Computed values

We ran DFT-PBEsol on BaW2O4 (space group No. 141) and found that its density of states within about 0.4 eV of the Fermi energy is 0.685 states/eV per atom.
We ran DFT-PBEsol on Nb5WC3N3 (space group No. 156) and found that its density of states within about 0.4 eV of the Fermi energy is 0.381 states/eV per atom.
When TiMo3Se2Te6 (space group P3m1) (on the lattice of ZrMo3Se2Te6) is calculated with rev-vdW-DF2, the density of states within about 0.4 eV of the Fermi energy is 0.315 states/eV per atom.
When Ta3WAl12 (space group No. 71) is calculated with DFT-r2SCAN, the density of states within about 0.4 eV of the Fermi energy is 0.248 states/eV per atom.
When Mn8CoNi3Al4 (space group No. 215) (+0.8% [110] uniaxial strain) is calculated with DFT-PBEsol (remark: doubtful), the density of states within about 0.4 eV of the Fermi energy is 0.849 states/eV per atom, the degree of spin polarisation around E_F is -0.73 %, the maximum spin magnetic moment on a single atom is 2.619 μ_B, the E_strained − E_unstrained is 0.265 meV per atom and the longitudinal stress in uniaxial tension (+) or compression (−) is 1.050 GPa.
When In4Ga2N3As3 (space group P-4m2) is calculated with LAK, the density of states within about 0.4 eV of the Fermi energy is 0.132 states/eV per atom.
We ran DFT-r2SCAN on MnPd2Pt9 (space group No. 123) and found that its density of states within about 0.4 eV of the Fermi energy is 1.151 states/eV per atom, its degree of spin polarisation around E_F is 9.10 %, its G_H is 71.31 GPa, its Young's modulus (Voigt–Reuss–Hill average) is 194.8 GPa, its c11 is 304.9 GPa and its c12 is 215.9 GPa.
We ran DFT (LDA) on Fe2Mo (space group P63/mmc) (remark: doubtful: the average over energy may be far from the value at the Fermi level itself, and can even change the other way) and found that its density of states within about 0.4 eV of the Fermi energy is 1.271 states/eV per atom.
We ran rev-vdW-DF2 on Pb2Bi2S5 (space group No. 164) (P-3m1 ordering, 0% unlike pairs) and found that its density of states within about 0.4 eV of the Fermi energy is 0.449 states/eV per atom and its E_rel (reference: P-3m1 ordering, 29% unlike pairs) is 139.5 meV per atom.
We ran r2SCAN+rVV10+SOC on HfTaTeSSe2 (space group No. 6) (under biaxial strain of +2.4% in the (001) plane) and found that its density of states within about 0.4 eV of the Fermi energy is 0.475 states/eV per atom.
We ran DFT-PBEsol on EuTaS4 (space group C2/c) (remark: doubtful: the average over energy may be far from the value at the Fermi level itself, and can even change the other way) and found that its density of states within about 0.4 eV of the Fermi energy is 1.261 states/eV per atom.
When Sc2Co3Si (space group No. 194) is calculated with DFT-r2SCAN, the density of states within about 0.4 eV of the Fermi energy is 0.901 states/eV per atom, the G_H is 87.11 GPa, the Young's modulus (Voigt–Reuss–Hill average) is 222.9 GPa, the c11 is 311.1 GPa, the c12 is 85.20 GPa and the c13 is 108.1 GPa.
When Sn5S6Te4 (space group No. 156) (under biaxial strain of +1.6% in the (0001) plane) is calculated with r2SCAN+rVV10, the density of states within about 0.4 eV of the Fermi energy is 0.210 states/eV per atom.
We ran DFT (LDA) on HfNb3O8 (space group No. 166) and found that its density of states within about 0.4 eV of the Fermi energy is 0.800 states/eV per atom.
We ran DFT-PBEsol on SrAl6Zn4 (space group P-6m2) (remark: doubtful) and found that its density of states within about 0.4 eV of the Fermi energy is 0.369 states/eV per atom.
When HfZr2TaTe8 (space group No. 12) is calculated with rev-vdW-DF2, the density of states within about 0.4 eV of the Fermi energy is 0.451 states/eV per atom.
We ran SOGGA11 on Sr2LaMn2O7 (space group No. 107) (spin-paired calculation) and found that its density of states within about 0.4 eV of the Fermi energy is 0.827 states/eV per atom.
When TaV3Cu2 (space group No. 6) is calculated with DFT-r2SCAN, the density of states within about 0.4 eV of the Fermi energy is 0.852 states/eV per atom.
We ran DFT-r2SCAN on Y6In3O2 (space group No. 139) and found that its density of states within about 0.4 eV of the Fermi energy is 0.474 states/eV per atom.
When In5AlP4Bi2 (space group P3m1) is calculated with rVV10, the density of states within about 0.4 eV of the Fermi energy is 0.209 states/eV per atom.
When Nb2MoReSe8 (space group No. 156) (lattice fixed to that of Nb2MoReS8) is calculated with r2SCAN+rVV10, the density of states within about 0.4 eV of the Fermi energy is 0.400 states/eV per atom, the degree of spin polarisation around E_F is 1.77 % and the maximum spin magnetic moment on a single atom is 0.528 μ_B.
We ran DFT (LDA) on CoNi4Si10 (space group C2/m) (-1% uniaxial strain along [001]) and found that its density of states within about 0.4 eV of the Fermi energy is 0.231 states/eV per atom.
We ran DFT-PBEsol on Ti2WMoCo8 (space group P3m1) and found that its density of states within about 0.4 eV of the Fermi energy is 1.428 states/eV per atom, its degree of spin polarisation around E_F is -12.16 %, its G_H is 112.7 GPa, its Young's modulus (Voigt–Reuss–Hill average) is 292.9 GPa, its c11 is 423.2 GPa and its c12 is 156.9 GPa.
We ran TPSS on Sn3Ge7Si2 (space group No. 8) and found that its density of states within about 0.4 eV of the Fermi energy is 0.118 states/eV per atom.
When Nb6C5As (space group P-31m) is calculated with DFT-r2SCAN, the density of states within about 0.4 eV of the Fermi energy is 0.472 states/eV per atom.
We ran r2SCAN+D3(BJ) on C6H10Te6 (space group C2) (at 6 GPa) and found that its density of states within about 0.4 eV of the Fermi energy is 0.149 states/eV per atom.
We ran DFT-r2SCAN on La3Pt3Bi4 (space group No. 220) (ε_biax = +2% in the (001) plane, all other strains zero) and found that its density of states within about 0.4 eV of the Fermi energy is 0.787 states/eV per atom, its E_strained − E_unstrained is 11.07 meV per atom and its average in-plane stress (tensile positive) is 3.157 GPa.
When TaWSSe3 (space group P-3m1) (at 2 GPa) is calculated with HSE06+D3(BJ), the density of states within about 0.4 eV of the Fermi energy is 0.274 states/eV per atom.
When ZrRuCoGa (space group No. 216) is calculated with WC, the density of states within about 0.4 eV of the Fermi energy is 0.300 states/eV per atom.
We ran DFT-PBEsol on Ti2Nb2CrN5 (space group No. 166) (R-3m ordering, 14% unlike pairs) and found that its density of states within about 0.4 eV of the Fermi energy is 0.456 states/eV per atom, its degree of spin polarisation around E_F is 3.15 %, its maximum spin magnetic moment on a single atom is 1.917 μ_B and its E_rel (reference: R-3m ordering, 29% unlike pairs) is 10.30 meV per atom.
When MnCo3Al2 (space group No. 164) is calculated with DFT-r2SCAN, the density of states within about 0.4 eV of the Fermi energy is 0.538 states/eV per atom, the degree of spin polarisation around E_F is 32.93 % and the maximum spin magnetic moment on a single atom is 3.173 μ_B.
When TaW3S2Se6 (space group No. 187) is calculated with r2SCAN+D3(BJ), the density of states within about 0.4 eV of the Fermi energy is 0.170 states/eV per atom.